Simulation summary

At the r2SCAN+rVV10 level, SiTeO5 (C2/c) shows an average volume per atom of 12 Å3/atom. According to r2SCAN+rVV10, Al2BiO5 (Pnma) has an enthalpy of formation of -2.5 eV per atom. At the DFT (r2SCAN) level, Re2CrMo6C9 (P-62m) shows an enthalpy of formation of -0.1 eV per atom. At the r2SCAN+U level, Sc4FeMn3Cu4Lu4O20 (Pm) shows an enthalpy of formation of -2.8 eV per atom.